When the vacancy-mediated Si self-diffusion jump in lutetium silicide (LuSi) (space group Cmcm) (d = 2.47 Å, Δ(x, y, z) = (0, 0.16, -0.5) in fractional coordinates) is calculated with RPBE (remark: not checked against measurements), the activation barrier for the jump is 0.74 eV.